crystal; case; method; remark; XPS chemical shift of Co 2p3/2 from the substrate component [eV]; Co 2p3/2 initial-state shift vs. the substrate line [eV]; Co 2p3/2 final-state shift vs. the substrate line [eV]
bare Co(0001); "surface Co atom (bonded to 9 Co, and to Hf of the adsorbate; 0.2 Å below the adsorbate-free surface's top heavy atom) beside intact adsorbed HfCl4, coverage 1.19 per nm²"; r²SCAN ΔSCF on r²SCAN+rVV10 geometries; "its lab check passed, but had no case like this; about the mean of a spin-split line"; 0.09; -0.12; 0.21